Calculated properties

## lithium manganese arsenate (I-4)
DFT-PBE results
bulk modulus K: 50 GPa

## Li6ZnGa2 (C2/m)
PET-OMat-S (machine-learned potential) results
bulk modulus K: 26 GPa

## Ga3Al2As2Sb3 (Cm)
DFT-PBEsol results
bulk modulus K: 59 GPa

## TaAsP (C2/m)
MACE-MPA-0 (machine-learned potential) results
bulk modulus K: 170 GPa

## Li3TlTe3 (Pm-3m)
DFT-PBEsol results
bulk modulus K: 30 GPa

## SrCaPt3O8 (R3m)
SevenNet-0 (machine-learned potential) results
bulk modulus K: 123 GPa

## Li3AgMg2C4O12 (P1)
SevenNet-l3i5 (machine-learned potential) results
bulk modulus K: 37 GPa

## Hg2AlIn3Se8 (C2)
PET-OMAD-S (machine-learned potential) results
bulk modulus K: 30 GPa

## Mg2AgLa (Fm-3m)
PET-OMAD-S (machine-learned potential) results
bulk modulus K: 43 GPa

## MoCrC2 (P-3m1)
DFT-PBEsol results
bulk modulus K: 359 GPa

## BaPbSn2S4 (C2/m)
DFT-PBEsol results
bulk modulus K: 50 GPa

## CdHgZn2S4 (P3m1)
Stillinger-Weber (force field) results
bulk modulus K: 83 GPa

## diamond (carbon)
MACE-MPA-0 (machine-learned potential) results
bulk modulus K: 359 GPa
expt.: bulk modulus 443 GPa (diamond, 298 K)

## Ge2SnN4 (Pm)
MACE-MPA-0 (machine-learned potential) results
bulk modulus K: 140 GPa

## Au2Cu5 (C2/m)
PET-OMat-S (machine-learned potential) results
bulk modulus K: 135 GPa

## K4PtPd (R-3m)
PET-MAD-S 1.6 (machine-learned potential) results
bulk modulus K: 17 GPa